Calculated properties

| Formula | Space group | Functional | Remark | Heat of formation [eV atom⁻¹] |
|---|---|---|---|---|
| MoCoNi | P3m1 | TM | doubtful: it includes the strain energy of another functional's geometry | 0.25 |
| CdSn5Te6 | C2/m | WC | doubtful: it includes the strain energy of another functional's geometry | -0.30 |